Computed values

At the r2SCAN meta-GGA level, cleavage along a (10-10) plane decorated with H interstitials in aluminum nitride in P6$_{3}$mc (wurtzite structure, 12.95 H per nm² or 2 per primitive cell of the plane, neutral cell, cut between atomic planes 1.79 Å apart, with Al and N outermost on both sides, with H on the relaxed surface after cleaving) (remark: may depend on the slab's thickness; may be a surface state) shows an energy to raise an electron from the highest filled state to the vacuum level at the face with H of 7.02 eV.
At the r2SCAN meta-GGA level, the (100) surface of MgO in Fm-3m (16.8 Å slab, relaxed in the 1×1 cell, cut between atomic planes 2.10 Å apart, with Mg and O outermost on both sides) (remark: may be a surface state) shows an ionization potential (IP) of the highest occupied state of 5.44 eV.
At the r2SCAN meta-GGA level, gallium(III) oxide(-111) surface in C2/m (β-gallia-type structure, axes b < c < a, β = 104°, 16.1 Å slab, relaxed in the 1×1 cell, cut between atomic planes 0.30 Å apart, with O outermost on both sides) (remark: may be a surface state) shows an ionization potential (IP) of the highest occupied state of 7.17 eV.